Relaxed structures from a DFT study of these cases:
- the reaction Sn(NH3)* + NH3(g) → Sn(NH3)2* at a top Sn atom (originally bonded to 6 F) on SnF4(001)
- the reaction Sn(NH3)2* + 4 F* → Sn vacancy + SnF4(NH3)2(g) at a top Sn atom (originally bonded to 6 F) on SnF4(001)
- the reaction Sn* + 4 F* → Sn vacancy + SnF4(g) at a top Sn atom (originally bonded to 6 F) on SnF4(001)
- the reaction Sn* + 4 F* + 2 NH3(g) → Sn vacancy + SnF4(NH3)2(g) at a top Sn atom (originally bonded to 6 F) on SnF4(001)
- the etch reaction SnF4(s) + 2 NH3(g) → SnF4(NH3)2(g) of bulk SnF4 (I4/mmm)
- a top Sn atom (originally bonded to 6 F) carrying 1 NH3 on SnF4(001)
- a top Sn atom (originally bonded to 6 F) carrying 2 NH3 on SnF4(001)

They can include metastable forms and reference structures, such as a clean host or a free molecule. Learned potentials proposed many of the starting structures, and made any amorphous part.

A slab (F120H6N2Sn30), relaxed in r2SCAN+rVV10 with the first 40 atoms held:
158
Lattice="12.8433 0 0 0.0001 12.8432 0 0 0 30" pbc="T T F"
F 6.421 -0.001 6
F 2.568 1.284 6
F 11.558 2.568 6
F 7.705 3.852 6
F 3.853 5.136 6
F 0 6.421 6
F 8.99 7.705 6
F 5.137 8.99 6
F 1.284 10.274 6
F 10.274 11.558 6
Sn 6.421 -0.001 7.871
F 4.495 0.642 7.851
F 10.916 0.641 7.852
Sn 2.568 1.284 7.872
F 0.641 1.926 7.852
F 7.064 1.926 7.851
Sn 11.558 2.568 7.872
F 3.21 3.21 7.852
F 9.632 3.211 7.852
Sn 7.705 3.852 7.872
F 5.779 4.495 7.852
F 12.201 4.494 7.852
Sn 3.852 5.137 7.872
F 1.926 5.779 7.852
F 8.348 5.779 7.852
Sn -0.001 6.421 7.871
F 4.495 7.063 7.851
F 10.916 7.063 7.852
Sn 8.99 7.705 7.872
F 0.642 8.347 7.852
F 7.063 8.348 7.852
Sn 5.137 8.989 7.872
F 3.21 9.632 7.852
F 9.633 9.632 7.852
Sn 1.284 10.274 7.872
F 5.779 10.916 7.852
F 12.201 10.916 7.852
Sn 10.274 11.558 7.872
F 1.927 12.2 7.852
F 8.348 12.2 7.852
F 6.422 -0.001 9.761
F 12.82 0.011 9.778
F 2.578 1.286 9.761
F 8.972 1.266 9.804
F 5.145 2.563 9.823
F 11.551 2.572 9.761
F 7.704 3.845 9.762
F 1.281 3.855 9.814
F 3.855 5.141 9.761
F 10.274 5.151 9.818
F 0.001 6.42 9.761
F 6.419 6.432 9.844
F 2.572 7.697 9.813
F 8.982 7.705 9.761
F 5.137 8.994 9.761
F 11.557 8.976 9.814
F 1.295 10.269 9.76
F 3.887 11.555 9.782
F 10.265 11.555 9.763
F 7.685 10.288 9.864
F 1.918 12.215 11.611
F 4.529 0.634 11.723
F 10.917 0.638 11.682
Sn 8.989 1.286 11.692
F 0.643 1.927 11.686
F 7.051 1.89 11.746
Sn 5.134 2.571 11.713
F 3.214 3.233 11.699
F 9.624 3.215 11.673
Sn 1.281 3.853 11.705
F 5.775 4.497 11.701
F 12.203 4.509 11.707
Sn 10.271 5.138 11.708
F 1.932 5.774 11.709
F 8.346 5.779 11.718
Sn 6.418 6.421 11.735
F 4.501 7.089 11.744
F 10.908 7.061 11.729
Sn 2.564 7.704 11.703
F 0.634 8.338 11.702
Sn 11.554 8.991 11.705
F 3.232 9.62 11.696
F 9.621 9.596 11.686
F 12.233 10.903 11.664
Sn 3.846 11.561 11.669
Sn 12.841 12.841 11.669
F 7.037 8.354 11.75
Sn 7.7 10.273 11.754
F 5.779 10.933 11.775
F 8.316 12.213 11.773
F 10.395 11.471 13.525
F 3.671 11.587 13.534
F 0.037 0.002 13.559
F 9.051 1.337 13.574
F 2.603 1.366 13.622
F 5.129 2.611 13.599
F 11.61 2.577 13.623
F 1.287 3.865 13.596
F 10.27 5.099 13.599
F 6.413 6.39 13.623
F 2.549 7.698 13.588
F 11.54 8.97 13.596
F 7.811 10.217 13.637
F 7.678 3.837 13.659
F 3.88 5.197 13.735
F 12.837 6.427 13.704
F 8.92 7.615 13.736
F 1.235 10.251 13.666
F 5.26 9.171 13.872
F 6.266 12.53 14.116
F 8.475 12.323 15.343
Sn 10.266 11.498 15.41
F 11.009 0.579 15.492
Sn 2.641 1.353 15.507
Sn 11.58 2.532 15.507
Sn 7.662 3.702 15.54
Sn 1.327 10.288 15.549
F 1.975 12.245 15.509
F 7.014 1.794 15.579
F 0.689 1.938 15.61
F 9.627 3.135 15.558
F 12.218 4.468 15.61
Sn 3.889 5.274 15.619
F 1.939 5.883 15.643
Sn 12.819 6.437 15.59
F 10.858 6.986 15.61
Sn 8.914 7.624 15.621
F 3.073 9.297 15.636
F 9.648 9.562 15.597
F 12.201 10.917 15.636
F 4.603 0.975 15.692
F 3.143 3.324 15.659
F 5.783 4.468 15.685
F 8.334 5.638 15.726
F 4.566 7.176 15.713
F 0.501 8.405 15.676
F 6.97 8.144 15.75
Sn 5.186 9.235 15.76
F 4.651 11.207 15.757
Sn 6.337 12.575 16.017
F 6.857 10.618 16.334
F 10.113 11.646 17.313
F 2.629 1.168 17.404
F 11.503 2.471 17.387
F 7.709 3.489 17.435
F 1.373 10.449 17.425
F 3.879 5.19 17.496
F 12.801 6.39 17.466
F 9.006 7.673 17.497
H 8.666 12.816 17.478
F 5.006 9.179 17.647
N 7.726 0.335 17.673
H 7.776 1.356 17.739
H 4.083 12.622 17.68
N 5.054 12.408 17.913
H 5.087 11.43 18.209
H 7.475 12.808 18.584
H 5.279 0.159 18.705

A slab (F120H6N2Sn30), relaxed in r2SCAN+rVV10 with the first 40 atoms held:
158
Lattice="12.8433 0 0 0.0001 12.8432 0 0 0 30" pbc="T T F"
F 6.421 -0.001 6
F 2.568 1.284 6
F 11.558 2.568 6
F 7.705 3.852 6
F 3.853 5.136 6
F 0 6.421 6
F 8.99 7.705 6
F 5.137 8.99 6
F 1.284 10.274 6
F 10.274 11.558 6
Sn 6.421 -0.001 7.871
F 4.495 0.642 7.851
F 10.916 0.641 7.852
Sn 2.568 1.284 7.872
F 0.641 1.926 7.852
F 7.064 1.926 7.851
Sn 11.558 2.568 7.872
F 3.21 3.21 7.852
F 9.632 3.211 7.852
Sn 7.705 3.852 7.872
F 5.779 4.495 7.852
F 12.201 4.494 7.852
Sn 3.852 5.137 7.872
F 1.926 5.779 7.852
F 8.348 5.779 7.852
Sn -0.001 6.421 7.871
F 4.495 7.063 7.851
F 10.916 7.063 7.852
Sn 8.99 7.705 7.872
F 0.642 8.347 7.852
F 7.063 8.348 7.852
Sn 5.137 8.989 7.872
F 3.21 9.632 7.852
F 9.633 9.632 7.852
Sn 1.284 10.274 7.872
F 5.779 10.916 7.852
F 12.201 10.916 7.852
Sn 10.274 11.558 7.872
F 1.927 12.2 7.852
F 8.348 12.2 7.852
F 0.008 0.009 9.81
F 6.417 0.001 9.762
F 2.571 1.285 9.761
F 8.979 1.28 9.799
F 5.14 2.549 9.84
F 11.559 2.571 9.76
F 1.285 3.84 9.823
F 7.711 3.847 9.762
F 3.855 5.126 9.761
F 10.286 5.144 9.818
F 0.001 6.415 9.761
F 6.42 6.419 9.811
F 2.565 7.705 9.808
F 8.989 7.71 9.761
F 5.138 8.996 9.762
F 11.555 8.975 9.815
F 1.284 10.277 9.761
F 7.699 10.285 9.807
F 3.862 11.574 9.814
F 10.266 11.562 9.762
F 10.929 0.662 11.679
Sn 8.998 1.285 11.687
F 0.634 1.928 11.727
F 7.069 1.916 11.725
Sn 5.145 2.56 11.73
F 3.214 3.188 11.734
F 9.671 3.206 11.697
Sn 1.29 3.85 11.712
F 5.792 4.49 11.704
F 12.2 4.476 11.736
Sn 10.279 5.14 11.708
F 1.933 5.781 11.679
F 8.354 5.79 11.687
Sn 6.424 6.418 11.701
F 4.493 7.045 11.693
F 10.932 7.062 11.717
Sn 2.568 7.7 11.699
F 0.638 8.341 11.722
F 7.058 8.348 11.694
Sn 11.558 8.992 11.706
F 3.186 9.628 11.675
F 9.627 9.635 11.702
Sn 7.701 10.277 11.696
F 5.781 10.941 11.724
F 12.198 10.91 11.665
Sn 3.845 11.554 11.702
F 1.926 12.221 11.706
F 8.32 12.211 11.727
Sn 12.842 12.84 11.7
F 4.46 0.648 11.771
F 9.061 1.314 13.567
F 5.17 2.613 13.617
F 7.8 3.904 13.622
F 1.348 3.958 13.592
F 10.27 5.147 13.597
F 6.438 6.425 13.594
F 2.578 7.692 13.591
F 5.082 8.935 13.592
F 11.532 9.008 13.595
F 7.685 10.249 13.583
F 3.776 11.478 13.58
F 10.264 11.61 13.632
F 12.796 12.743 13.582
F 3.917 5.153 13.683
F 0.015 6.41 13.719
F 8.997 7.675 13.655
F 1.2 10.272 13.714
F 6.274 0.127 13.848
F 2.281 1.365 13.84
F 11.845 2.48 13.903
F 5.629 10.972 15.447
F 4.234 0.488 15.546
F 7.372 1.873 15.494
Sn 7.912 3.833 15.504
Sn 9.005 7.754 15.538
F 7.04 8.38 15.525
Sn 5.091 9.012 15.475
F 9.598 9.696 15.518
Sn 10.159 11.671 15.515
F 8.189 12.209 15.464
F 9.813 3.248 15.634
F 5.917 4.447 15.585
Sn 3.936 5.071 15.564
F 2.001 5.749 15.637
Sn 0.028 6.388 15.606
F 0.604 8.348 15.593
F 3.137 9.515 15.644
Sn 1.199 10.293 15.6
Sn 6.233 0.136 15.748
F 10.613 0.758 15.731
Sn 2.256 1.332 15.729
F 3.545 3.077 15.667
F 11.983 4.597 15.701
F 8.409 5.796 15.678
F 4.552 7.057 15.682
F 10.94 7.147 15.657
F 12.082 10.983 15.703
F 2.097 12.076 15.691
Sn 11.844 2.503 15.793
F 0.252 0.827 15.996
F 1.053 3.01 15.976
H 5.183 2.412 16.777
N 5.615 1.655 17.308
F 7.724 3.693 17.395
F 4.012 5.048 17.446
F 8.913 7.854 17.413
F 5.279 9.244 17.361
F 9.834 11.576 17.396
F 0.104 6.452 17.48
F 1.178 10.231 17.479
F 2.698 1.263 17.578
F 11.574 2.578 17.649
H 6.307 10.961 17.622
H 7.777 11.727 17.638
N 6.762 11.881 17.629
H 6.375 2.084 17.836
H 4.869 1.329 17.924
H 6.512 12.338 18.5

A slab (F120H6N2Sn30), relaxed in r2SCAN+rVV10 with the first 40 atoms held:
158
Lattice="12.8433 0 0 0.0001 12.8432 0 0 0 30" pbc="T T F"
F 6.421 -0.001 6
F 2.568 1.284 6
F 11.558 2.568 6
F 7.705 3.852 6
F 3.853 5.136 6
F 0 6.421 6
F 8.99 7.705 6
F 5.137 8.99 6
F 1.284 10.274 6
F 10.274 11.558 6
Sn 6.421 -0.001 7.871
F 4.495 0.642 7.851
F 10.916 0.641 7.852
Sn 2.568 1.284 7.872
F 0.641 1.926 7.852
F 7.064 1.926 7.851
Sn 11.558 2.568 7.872
F 3.21 3.21 7.852
F 9.632 3.211 7.852
Sn 7.705 3.852 7.872
F 5.779 4.495 7.852
F 12.201 4.494 7.852
Sn 3.852 5.137 7.872
F 1.926 5.779 7.852
F 8.348 5.779 7.852
Sn -0.001 6.421 7.871
F 4.495 7.063 7.851
F 10.916 7.063 7.852
Sn 8.99 7.705 7.872
F 0.642 8.347 7.852
F 7.063 8.348 7.852
Sn 5.137 8.989 7.872
F 3.21 9.632 7.852
F 9.633 9.632 7.852
Sn 1.284 10.274 7.872
F 5.779 10.916 7.852
F 12.201 10.916 7.852
Sn 10.274 11.558 7.872
F 1.927 12.2 7.852
F 8.348 12.2 7.852
F 0.008 0.009 9.809
F 6.417 0.001 9.762
F 2.571 1.285 9.761
F 8.98 1.28 9.799
F 5.14 2.549 9.838
F 11.559 2.57 9.76
F 1.285 3.839 9.823
F 7.711 3.847 9.762
F 3.855 5.126 9.761
F 10.287 5.144 9.818
F 0.001 6.415 9.761
F 6.421 6.418 9.81
F 2.565 7.704 9.808
F 8.989 7.71 9.761
F 5.137 8.996 9.762
F 11.555 8.975 9.815
F 1.284 10.277 9.761
F 7.699 10.284 9.807
F 3.862 11.574 9.812
F 10.266 11.561 9.762
F 10.929 0.662 11.679
Sn 8.998 1.285 11.687
F 0.635 1.928 11.726
F 7.069 1.915 11.725
Sn 5.145 2.56 11.728
F 3.214 3.188 11.733
F 9.671 3.205 11.698
Sn 1.29 3.849 11.712
F 5.792 4.49 11.704
F 12.2 4.475 11.736
Sn 10.28 5.139 11.708
F 1.932 5.781 11.679
F 8.355 5.79 11.687
Sn 6.424 6.418 11.7
F 4.493 7.044 11.691
F 10.933 7.061 11.717
Sn 2.568 7.7 11.699
F 0.639 8.341 11.723
F 7.058 8.347 11.693
Sn 11.558 8.992 11.706
F 3.186 9.628 11.674
F 9.627 9.634 11.702
Sn 7.701 10.276 11.696
F 5.781 10.941 11.724
F 12.198 10.909 11.665
Sn 3.845 11.554 11.701
F 1.926 12.22 11.705
F 8.321 12.21 11.727
Sn 12.842 12.84 11.699
F 4.46 0.648 11.77
F 9.061 1.313 13.567
F 5.17 2.612 13.615
F 7.8 3.902 13.621
F 1.349 3.957 13.591
F 10.271 5.147 13.597
F 6.438 6.424 13.593
F 2.578 7.692 13.59
F 5.081 8.933 13.588
F 11.533 9.007 13.596
F 7.685 10.249 13.583
F 3.776 11.478 13.578
F 10.264 11.608 13.633
F 12.796 12.743 13.581
F 3.917 5.153 13.682
F 0.016 6.408 13.719
F 9 7.675 13.652
F 1.201 10.271 13.714
F 6.276 0.127 13.847
F 2.282 1.364 13.838
F 11.847 2.48 13.903
F 5.628 10.971 15.439
F 4.235 0.487 15.545
F 7.372 1.872 15.495
Sn 7.913 3.831 15.504
Sn 9.006 7.752 15.535
F 7.041 8.378 15.519
Sn 5.092 9.01 15.471
F 9.599 9.695 15.518
Sn 10.16 11.669 15.516
F 8.19 12.208 15.467
F 9.814 3.246 15.633
F 5.917 4.444 15.584
Sn 3.937 5.069 15.563
F 2.002 5.747 15.637
Sn 0.03 6.386 15.606
F 0.606 8.346 15.592
F 3.139 9.514 15.644
Sn 1.2 10.291 15.6
Sn 6.234 0.133 15.747
F 10.615 0.757 15.729
Sn 2.258 1.332 15.728
F 3.545 3.076 15.666
F 11.984 4.595 15.702
F 8.41 5.795 15.675
F 4.552 7.056 15.681
F 10.941 7.146 15.657
F 12.084 10.981 15.703
F 2.099 12.074 15.691
Sn 11.845 2.501 15.792
F 0.255 0.825 15.995
F 1.054 3.008 15.976
H 5.204 2.419 16.781
N 5.616 1.649 17.309
F 7.726 3.694 17.395
F 4.013 5.046 17.445
F 8.912 7.851 17.411
F 5.286 9.246 17.356
F 9.839 11.577 17.397
F 0.106 6.451 17.481
F 1.181 10.229 17.478
F 2.7 1.262 17.577
F 11.575 2.575 17.648
H 6.322 10.943 17.603
N 6.758 11.873 17.627
H 7.776 11.74 17.652
H 4.856 1.326 17.91
H 6.374 2.062 17.853
H 6.482 12.314 18.499

A slab (F120H6N2Sn30), relaxed in r2SCAN+rVV10 with the first 40 atoms held:
158
Lattice="12.8433 0 0 0.0001 12.8432 0 0 0 30" pbc="T T F"
F 6.421 -0.001 6
F 2.568 1.284 6
F 11.558 2.568 6
F 7.705 3.852 6
F 3.853 5.136 6
F 0 6.421 6
F 8.99 7.705 6
F 5.137 8.99 6
F 1.284 10.274 6
F 10.274 11.558 6
Sn 6.421 -0.001 7.871
F 4.495 0.642 7.851
F 10.916 0.641 7.852
Sn 2.568 1.284 7.872
F 0.641 1.926 7.852
F 7.064 1.926 7.851
Sn 11.558 2.568 7.872
F 3.21 3.21 7.852
F 9.632 3.211 7.852
Sn 7.705 3.852 7.872
F 5.779 4.495 7.852
F 12.201 4.494 7.852
Sn 3.852 5.137 7.872
F 1.926 5.779 7.852
F 8.348 5.779 7.852
Sn -0.001 6.421 7.871
F 4.495 7.063 7.851
F 10.916 7.063 7.852
Sn 8.99 7.705 7.872
F 0.642 8.347 7.852
F 7.063 8.348 7.852
Sn 5.137 8.989 7.872
F 3.21 9.632 7.852
F 9.633 9.632 7.852
Sn 1.284 10.274 7.872
F 5.779 10.916 7.852
F 12.201 10.916 7.852
Sn 10.274 11.558 7.872
F 1.927 12.2 7.852
F 8.348 12.2 7.852
F 0.002 0.01 9.81
F 6.417 0.001 9.762
F 2.571 1.284 9.761
F 8.983 1.278 9.806
F 5.141 2.552 9.824
F 11.559 2.57 9.76
F 1.281 3.841 9.818
F 7.711 3.847 9.762
F 3.854 5.126 9.761
F 10.288 5.146 9.82
F 0 6.417 9.761
F 6.421 6.423 9.808
F 2.564 7.706 9.807
F 8.989 7.711 9.761
F 5.138 8.995 9.762
F 11.553 8.977 9.819
F 1.283 10.276 9.761
F 7.701 10.289 9.819
F 3.861 11.571 9.812
F 10.268 11.561 9.762
F 10.926 0.663 11.692
Sn 8.996 1.289 11.695
F 0.633 1.929 11.725
F 7.066 1.91 11.718
Sn 5.144 2.563 11.713
F 3.211 3.184 11.719
F 9.675 3.206 11.696
Sn 1.289 3.85 11.707
F 5.794 4.493 11.697
F 12.2 4.478 11.735
Sn 10.279 5.141 11.71
F 1.928 5.781 11.676
F 8.355 5.794 11.684
Sn 6.424 6.421 11.698
F 4.492 7.042 11.692
F 10.932 7.063 11.72
Sn 2.567 7.701 11.698
F 0.637 8.343 11.725
F 7.062 8.351 11.698
Sn 11.556 8.993 11.71
F 3.188 9.627 11.677
F 9.624 9.634 11.712
Sn 7.699 10.281 11.708
F 5.777 10.934 11.726
F 12.199 10.91 11.67
Sn 3.843 11.556 11.701
F 1.924 12.222 11.699
F 8.326 12.212 11.737
Sn 12.84 12.841 11.701
F 4.471 0.645 11.761
F 9.047 1.329 13.576
F 5.174 2.598 13.597
F 1.348 3.945 13.587
F 7.809 3.904 13.604
F 10.27 5.147 13.599
F 6.445 6.43 13.59
F 2.575 7.688 13.589
F 5.086 8.92 13.594
F 11.531 9.008 13.6
F 7.684 10.254 13.597
F 3.77 11.488 13.578
F 10.277 11.597 13.632
F 12.796 12.749 13.584
F 3.904 5.129 13.673
F 0.009 6.406 13.722
F 9 7.67 13.66
F 1.218 10.28 13.712
F 2.3 1.339 13.831
F 6.31 0.018 13.865
F 11.844 2.495 13.901
F 7.211 1.889 15.462
Sn 7.885 3.813 15.488
Sn 9.011 7.738 15.542
F 7.054 8.4 15.536
Sn 5.076 8.956 15.478
F 9.57 9.703 15.539
F 5.537 10.934 15.472
Sn 10.212 11.665 15.517
F 8.27 12.286 15.483
F 4.311 0.542 15.562
F 3.55 3.052 15.642
F 5.926 4.494 15.552
Sn 3.934 5.029 15.556
F 1.999 5.734 15.628
Sn 0.038 6.386 15.608
F 0.604 8.351 15.594
F 3.127 9.468 15.638
Sn 1.232 10.292 15.598
F 10.662 0.758 15.707
Sn 2.289 1.334 15.72
F 9.78 3.22 15.653
F 11.975 4.596 15.71
F 8.417 5.775 15.697
F 4.547 7.01 15.652
F 10.945 7.15 15.669
F 12.123 10.97 15.681
F 2.157 12.072 15.704
Sn 6.27 0.049 15.768
Sn 11.863 2.503 15.79
F 0.293 0.823 15.999
F 1.065 3.01 15.972
H 7.316 10.732 17.098
F 7.646 3.624 17.375
F 3.991 5.029 17.438
F 8.904 7.859 17.417
F 5.238 9.121 17.366
F 9.963 11.572 17.402
H 6.303 2.213 17.549
F 0.11 6.451 17.483
F 1.201 10.242 17.477
N 6.919 11.577 17.503
F 2.768 1.286 17.564
N 5.778 1.332 17.578
H 4.774 1.542 17.552
F 11.585 2.568 17.645
H 6.159 11.256 18.102
H 7.667 11.982 18.064
H 5.96 0.917 18.487

A slab (F120H6N2Sn30), relaxed in r2SCAN+rVV10 with the first 40 atoms held:
158
Lattice="12.8433 0 0 0.0001 12.8432 0 0 0 30" pbc="T T F"
F 6.421 -0.001 6
F 2.568 1.284 6
F 11.558 2.568 6
F 7.705 3.852 6
F 3.853 5.136 6
F 0 6.421 6
F 8.99 7.705 6
F 5.137 8.99 6
F 1.284 10.274 6
F 10.274 11.558 6
Sn 6.421 -0.001 7.871
F 4.495 0.642 7.851
F 10.916 0.641 7.852
Sn 2.568 1.284 7.872
F 0.641 1.926 7.852
F 7.064 1.926 7.851
Sn 11.558 2.568 7.872
F 3.21 3.21 7.852
F 9.632 3.211 7.852
Sn 7.705 3.852 7.872
F 5.779 4.495 7.852
F 12.201 4.494 7.852
Sn 3.852 5.137 7.872
F 1.926 5.779 7.852
F 8.348 5.779 7.852
Sn -0.001 6.421 7.871
F 4.495 7.063 7.851
F 10.916 7.063 7.852
Sn 8.99 7.705 7.872
F 0.642 8.347 7.852
F 7.063 8.348 7.852
Sn 5.137 8.989 7.872
F 3.21 9.632 7.852
F 9.633 9.632 7.852
Sn 1.284 10.274 7.872
F 5.779 10.916 7.852
F 12.201 10.916 7.852
Sn 10.274 11.558 7.872
F 1.927 12.2 7.852
F 8.348 12.2 7.852
F 6.423 0.008 9.759
F 2.583 1.286 9.763
F 8.975 1.308 9.75
F 5.156 2.581 9.764
F 11.538 2.564 9.761
F 7.698 3.837 9.762
F 1.275 3.858 9.829
F 3.866 5.131 9.762
F 10.258 5.128 9.842
F 12.839 6.42 9.761
F 2.58 7.7 9.84
F 8.985 7.701 9.762
F 5.146 8.999 9.761
F 11.552 9 9.845
F 1.292 10.272 9.762
F 7.723 10.257 9.802
F 3.844 11.558 9.77
F 10.262 11.568 9.762
F 0.017 12.831 9.828
F 6.423 6.413 9.868
Sn 9.012 1.294 11.635
Sn 5.121 2.587 11.65
Sn 0.005 -0.001 11.72
F 4.544 0.633 11.674
F 10.915 0.633 11.662
F 0.605 1.936 11.689
F 7.043 1.878 11.747
F 3.214 3.234 11.669
F 9.583 3.219 11.737
Sn 1.273 3.853 11.721
F 12.188 4.479 11.714
Sn 10.274 5.147 11.732
F 1.941 5.773 11.721
F 4.503 7.073 11.732
F 10.902 7.071 11.711
Sn 2.572 7.7 11.732
F 0.651 8.345 11.707
F 7.066 8.356 11.734
Sn 11.569 8.989 11.737
F 3.247 9.625 11.707
F 9.633 9.627 11.742
Sn 7.719 10.265 11.691
F 12.193 10.919 11.721
F 5.802 10.969 11.676
Sn 3.847 11.55 11.658
F 1.936 12.196 11.706
F 8.305 12.224 11.671
F 5.823 4.47 11.751
F 8.333 5.743 11.752
Sn 6.423 6.426 11.76
F 8.995 1.162 13.523
F 5.056 2.487 13.545
F 3.979 11.608 13.541
F 2.463 1.327 13.597
F 1.295 3.852 13.602
F 10.267 5.133 13.611
F 6.424 6.426 13.639
F 2.595 7.724 13.614
F 11.581 8.956 13.618
F 7.638 10.406 13.572
F 12.808 12.836 13.599
F 11.471 2.533 13.75
F 3.952 5.147 13.737
F 0.011 6.392 13.679
F 1.341 10.271 13.654
F 8.936 7.673 13.762
F 5.236 9.087 13.812
F 10.221 11.482 13.784
H 7.463 0.311 14.035
H 5.969 1.08 14.123
F 7.53 3.418 14.087
H 6.034 12.258 14.12
N 6.515 0.264 14.411
F 4.302 0.509 15.528
Sn 2.533 1.315 15.5
F 1.984 5.804 15.549
F 12.213 10.846 15.547
F 10.869 0.578 15.631
F 0.606 1.915 15.598
Sn 11.488 2.534 15.648
F 3.223 3.241 15.574
F 12.332 4.418 15.63
Sn 3.928 5.177 15.634
F 8.266 5.645 15.631
Sn 0.036 6.372 15.575
F 10.926 6.934 15.598
F 0.673 8.327 15.57
F 3.264 9.738 15.584
Sn 1.299 10.267 15.551
F 1.805 12.235 15.564
F 9.763 3.555 15.747
F 4.493 7.151 15.67
Sn 8.972 7.53 15.655
Sn 5.2 9.086 15.709
F 9.707 9.462 15.687
Sn 10.258 11.442 15.684
F 5.863 4.672 15.78
F 7.086 8.339 15.758
F 8.315 11.845 15.798
F 5.849 10.98 15.937
Sn 7.666 3.595 15.973
F 8.269 1.607 16.088
Sn 6.666 0.249 16.514
F 6.043 2.236 16.517
F 2.589 1.3 17.411
F 0.065 6.425 17.447
F 1.354 10.275 17.429
F 11.58 2.464 17.517
F 3.778 5.153 17.503
F 9.027 7.525 17.528
F 10.485 11.429 17.544
F 5.033 9.056 17.588
F 7.823 3.967 17.802
H 4.239 0.474 17.852
H 4.781 11.754 17.922
N 5.071 12.729 17.965
F 7.665 12.83 18.117
H 5.489 0.043 18.88

A slab (F120H6N2Sn30), relaxed in r2SCAN+rVV10 with the first 40 atoms held:
158
Lattice="12.8433 0 0 0.0001 12.8432 0 0 0 30" pbc="T T F"
F 6.421 -0.001 6
F 2.568 1.284 6
F 11.558 2.568 6
F 7.705 3.852 6
F 3.853 5.136 6
F 0 6.421 6
F 8.99 7.705 6
F 5.137 8.99 6
F 1.284 10.274 6
F 10.274 11.558 6
Sn 6.421 -0.001 7.871
F 4.495 0.642 7.851
F 10.916 0.641 7.852
Sn 2.568 1.284 7.872
F 0.641 1.926 7.852
F 7.064 1.926 7.851
Sn 11.558 2.568 7.872
F 3.21 3.21 7.852
F 9.632 3.211 7.852
Sn 7.705 3.852 7.872
F 5.779 4.495 7.852
F 12.201 4.494 7.852
Sn 3.852 5.137 7.872
F 1.926 5.779 7.852
F 8.348 5.779 7.852
Sn -0.001 6.421 7.871
F 4.495 7.063 7.851
F 10.916 7.063 7.852
Sn 8.99 7.705 7.872
F 0.642 8.347 7.852
F 7.063 8.348 7.852
Sn 5.137 8.989 7.872
F 3.21 9.632 7.852
F 9.633 9.632 7.852
Sn 1.284 10.274 7.872
F 5.779 10.916 7.852
F 12.201 10.916 7.852
Sn 10.274 11.558 7.872
F 1.927 12.2 7.852
F 8.348 12.2 7.852
F 6.422 0.008 9.759
F 2.583 1.286 9.763
F 8.975 1.307 9.751
F 5.154 2.582 9.764
F 11.539 2.564 9.761
F 7.698 3.837 9.762
F 1.275 3.858 9.829
F 3.866 5.131 9.762
F 10.258 5.128 9.841
F 12.839 6.42 9.761
F 2.58 7.701 9.841
F 8.985 7.701 9.762
F 5.145 8.999 9.761
F 11.553 9 9.843
F 1.292 10.272 9.762
F 7.722 10.257 9.802
F 3.844 11.558 9.771
F 10.262 11.567 9.762
F 0.016 12.831 9.829
F 6.423 6.414 9.869
Sn 9.011 1.294 11.636
Sn 5.121 2.587 11.65
Sn 0.005 -0.001 11.721
F 4.543 0.633 11.674
F 10.914 0.633 11.663
F 0.606 1.936 11.69
F 7.042 1.878 11.744
F 3.213 3.233 11.671
F 9.583 3.219 11.737
Sn 1.273 3.853 11.721
F 12.187 4.478 11.713
Sn 10.273 5.147 11.732
F 1.94 5.773 11.722
F 4.503 7.075 11.733
F 10.902 7.071 11.709
Sn 2.571 7.7 11.733
F 0.651 8.346 11.708
F 7.063 8.357 11.736
Sn 11.568 8.989 11.735
F 3.248 9.625 11.709
F 9.632 9.626 11.74
Sn 7.719 10.265 11.691
F 12.195 10.918 11.722
F 5.801 10.969 11.676
Sn 3.847 11.55 11.659
F 1.936 12.196 11.706
F 8.303 12.224 11.67
F 5.822 4.471 11.751
F 8.332 5.744 11.753
Sn 6.422 6.426 11.76
F 8.989 1.16 13.523
F 5.059 2.486 13.545
F 3.981 11.612 13.543
F 2.464 1.322 13.603
F 1.294 3.85 13.602
F 10.267 5.134 13.61
F 6.421 6.43 13.639
F 2.596 7.725 13.615
F 11.581 8.955 13.616
F 7.639 10.407 13.571
F 12.81 12.835 13.6
F 11.472 2.534 13.748
F 3.95 5.147 13.735
F 0.01 6.388 13.677
F 1.352 10.273 13.658
F 8.934 7.673 13.761
F 5.233 9.103 13.829
F 10.218 11.482 13.777
H 7.449 0.26 14.026
H 5.988 1.088 14.121
F 7.533 3.425 14.077
H 5.986 12.266 14.128
N 6.505 0.253 14.41
F 4.3 0.504 15.539
Sn 2.533 1.314 15.506
F 1.984 5.803 15.549
F 12.211 10.846 15.532
F 10.868 0.578 15.624
F 0.605 1.914 15.598
Sn 11.487 2.533 15.645
F 3.225 3.239 15.572
F 12.332 4.417 15.631
Sn 3.928 5.177 15.632
F 8.265 5.647 15.63
Sn 0.035 6.371 15.573
F 10.925 6.933 15.596
F 0.673 8.324 15.562
F 3.263 9.742 15.609
Sn 1.296 10.265 15.554
F 1.803 12.234 15.579
F 9.763 3.556 15.742
F 4.491 7.152 15.668
Sn 8.972 7.532 15.653
Sn 5.199 9.087 15.725
F 9.709 9.461 15.684
Sn 10.258 11.442 15.678
F 5.863 4.673 15.775
F 7.087 8.345 15.759
F 8.315 11.842 15.793
Sn 7.666 3.596 15.965
F 5.845 10.984 15.972
F 8.269 1.606 16.076
Sn 6.671 0.25 16.512
F 6.045 2.239 16.506
F 2.587 1.31 17.417
F 0.063 6.425 17.445
F 1.32 10.26 17.431
F 11.575 2.459 17.515
F 3.779 5.149 17.501
F 9.027 7.525 17.527
F 10.49 11.431 17.537
F 5.036 9.031 17.603
F 7.824 3.963 17.795
H 4.253 0.511 17.866
H 4.803 11.796 17.98
N 5.089 12.774 17.988
F 7.681 12.836 18.11
H 5.521 0.121 18.889
